DFT results

crystal  symmetry  theory  splitting of the top two valence bands [eV]
YInF$_{6}$  Fm-3m, cubic  r²SCAN  0.00
Cs2Sn2O3  Pnma  r²SCAN+rVV10  0.00
C4H14Cl2N2O  C2/c  r²SCAN+rVV10  0.00
C$_{10}$H$_{10}$F$_{6}$N$_{2}$PPd  P-1, triclinic  r²SCAN+rVV10  0.45
Na3POSe3  Cmc21  r²SCAN  0.00
C15H17N5O  P-1  r²SCAN+rVV10  0.08
Cs$_{2}$TlLuF$_{6}$  Fm-3m, cubic  r²SCAN  0.93
Tl$_{3}$AtF$_{2}$  P2$_{1}$/m, monoclinic  r²SCAN+rVV10  0.45
Ba$_{2}$LaNbO$_{6}$  R-3, rhombohedral  r²SCAN  0.02
chalcopyrite magnesium germanium arsenide  -  r²SCAN  0.14
Ag$_{2}$Si$_{2}$O$_{5}$  Pbcn, orthorhombic  r²SCAN  0.00
Mg4B2S6O25  P-3  r²SCAN  0.00
Rb$_{2}$NaCaCl$_{5}$  Cmcm, orthorhombic  r²SCAN+rVV10  0.12
Ag$_{3}$Br$_{2}$Cl  P3m1, trigonal  r²SCAN+rVV10  0.00
LiHP$_{2}$O$_{6}$  C2/c, monoclinic  r²SCAN  0.00
ordered Cs$_{0.25}$Na$_{0.75}$I  Cmmm, orthorhombic  r²SCAN+rVV10  0.00
barium tetrafluoroborate  C2/m, monoclinic  r²SCAN  0.02
La$_{3}$ScO$_{6}$  Cmc2$_{1}$, orthorhombic  r²SCAN  0.00
AlPSe4  C2/c  r²SCAN+rVV10  0.00
K$_{3}$SbTe$_{3}$  P2$_{1}$3, cubic  r²SCAN+rVV10  0.00
RaNiO$_{2}$  Cmcm, orthorhombic  r²SCAN+U  0.19
C$_{12}$H$_{14}$CaN$_{4}$O$_{8}$  C2/c, monoclinic  r²SCAN+rVV10  0.00
SrTiO3  P4mm  r²SCAN  0.01
ZrPN3  C2/c  r²SCAN  0.13
Ta$_{3}$TeI$_{4}$Cl$_{3}$  P3m1, trigonal  r²SCAN+rVV10  0.00
Cs$_{2}$RbSrF$_{5}$  Immm, orthorhombic  r²SCAN  0.00
MgSn$_{3}$Br$_{8}$  C222, orthorhombic  r²SCAN+rVV10  1.21
SrSc$_{2}$S$_{4}$  Cmcm, orthorhombic  r²SCAN  0.00
monoclinic potassium hexachlorotellurate  -  r²SCAN+rVV10  0.00
zirconium diselenide  P2$_{1}$/m, monoclinic  r²SCAN  0.38
lithium hydroxychloride  P4mm, tetragonal  r²SCAN+rVV10  0.00
ordered RbYTe$_{0.5}$S$_{1.5}$  P3m1, trigonal  r²SCAN+rVV10  0.00